First-principles data

formula & symmetry & system & functional & bond length H-C (at the defect) [Å] \\
\hline
4H-SiC & P63mc & Ga on Si's site next to interstitial H, 4H polytype, charge 0, C1 symmetry & PBEsol at r2SCAN's lattice & 1.122 \\